Ru(Me-amd)2(CO)2 adsorbed on Ru(0001) precovered with 5.0 CH3 per nm², 1.59 nm² cell, Me-amd: N,N'-dimethylacetamidinate | rev-vdW-DF2 (remark: this method missed its lab check on clean surfaces; it binds differently on the clean surface) | change in adsorption energy from the clean surface (positive if weaker): 2.57 eV
Ni(CH2CHCH2)2 adsorbed on the mixed nickel/silicon-terminated (111) face of NiSi already carrying 7.8 nickel adatoms per square nanometer, slab cell with a surface area of 1.16 nm² | r2SCAN+rVV10//rev-vdW-DF2 (remark: the same calculation in rev-vdW-DF2 missed its lab check on clean surfaces; an adsorbed state may be short-lived; it binds differently on the clean surface) | change in adsorption energy from the clean surface (positive if weaker): -0.99 eV
MoCp2Cl2 adsorbed on Mo(110) precovered with 5.7 CH3 per nm², slab cell with a surface area of 1.75 nm² | RPBE//rev-vdW-DF2 (remark: the same calculation in rev-vdW-DF2 missed its lab check on clean surfaces; an adsorbed state may be short-lived; it may split as it lands) | change in adsorption energy from the clean surface (positive if weaker): 2.31 eV
RhCp(CO)2 adsorbed on Rh(211) precovered with 1.7 (Cp) per nm², slab cell with a surface area of 1.78 nm² | RPBE//rev-vdW-DF2 (remark: the same calculation in rev-vdW-DF2 missed its lab check on clean surfaces; the layer rearranges into a higher form than its reference, and a lower one may exist; an adsorbate's ring lies on the surface, and has nearly left its metal; a bond is so stretched that an adsorbate may be little more than its pieces; it may split as it lands; the search may have missed a lower arrangement of the layer) | change in adsorption energy from the clean surface (positive if weaker): 1.30 eV
Si2Cl6 adsorbed on Si-terminated Mo3Si(110) precovered with 14.8 F per nm², 1.35 nm² cell | rev-vdW-DF2 (remark: this method missed its lab check on clean surfaces; the surface itself rearranges; the layer rearranges into a lower form than its reference; may include a further rebuilding of the surface; it binds differently on the clean surface) | change in adsorption energy from the clean surface (positive if weaker): 0.25 eV
Si3H8 adsorbed on Si-terminated CoSi2(111) precovered with 5.4 Co per nm², 1.12 nm² cell | optB88-vdW//rev-vdW-DF2 (remark: the same calculation in rev-vdW-DF2 missed its lab check on clean surfaces; a pose with a barely broken bond is lower; an adsorbed state may be short-lived; it may split as it lands; it binds differently on the clean surface) | change in adsorption energy from the clean surface (positive if weaker): -2.27 eV